First-principles data

A 2D slab of NaSnBr₃ (sodium tin bromide) [Cmc2₁, orthorhombic] (2 layers) was studied in rVV10, where its cleavage energy equals 0.21 J/m2.